PBEsol, with HSE06's band energies run on WSe2 (P63/mmc) finished: ρ_acoustic/ρ_total for holes, to the nearest 5% = 55 %, hole transport relaxation time τh = 250 fs, hole mobility μh along the tetragonal, trigonal or hexagonal c axis = 380 cm²/(V s), hole mobility along the highest-mobility axis (full matrix elements) = 800 cm²/(V s), abs(S) at nh = 10¹⁸ cm⁻³ (same model) = 390 uV/K, hole DOS effective mass from the HSE06 band structure = 0.66 m_0
PBEsol, with HSE06's band energies run on CaSnTe2 (No. 129), carriers: holes finished: ρ_acoustic/ρ_total for holes, to the nearest 5% = 0.00 %, hole DOS effective mass from the HSE06 band structure = 0.73 m_0
PBEsol, with HSE06's band energies run on CSi (No. 164), carriers: holes finished: ρ_acoustic/ρ_total for holes, to the nearest 5% = 20 %, hole DOS effective mass from the HSE06 band structure = 2.52 m_0
PBEsol, with HSE06's band energies run on cadmoselite (CdSe), carriers: holes finished: ρ_acoustic/ρ_total for holes, to the nearest 5% = 5 %, hole DOS effective mass from the HSE06 band structure = 1.02 m_0
PBEsol, with HSE06's band energies run on AgSe2Tm (No. 164), carriers: holes finished: ρ_acoustic/ρ_total for holes, to the nearest 5% = 10 %, hole DOS effective mass from the HSE06 band structure = 0.76 m_0
PBEsol, with HSE06's band energies run on beta-O5V2 finished: ρ_acoustic/ρ_total for holes, to the nearest 5% = 5 %, hole transport relaxation time τh = 6 fs, hole mobility along the highest-mobility axis (full matrix elements) = 4 cm²/(V s), abs(S) at nh = 10¹⁸ cm⁻³ (same model) = 660 uV/K, hole DOS effective mass from the HSE06 band structure = 5.24 m_0, hole weighted mobility μw (mobility × DOS mass^(3/2)) = 35 cm²/(V s)
PBEsol, with HSE06's band energies run on 2H-MoSe2 finished: ρ_acoustic/ρ_total for holes, to the nearest 5% = 55 %, hole transport relaxation time τh = 82 fs, hole mobility μh along the tetragonal, trigonal or hexagonal c axis = 100 cm²/(V s), hole mobility along the highest-mobility axis (full matrix elements) = 180 cm²/(V s), abs(S) at nh = 10¹⁸ cm⁻³ (same model) = 440 uV/K, hole DOS effective mass from the HSE06 band structure = 0.89 m_0
PBEsol, with HSE06's band energies run on Be3CdTe4 (No. 121), carriers: holes finished: ρ_acoustic/ρ_total for holes, to the nearest 5% = 5 %, hole DOS effective mass from the HSE06 band structure = 0.33 m_0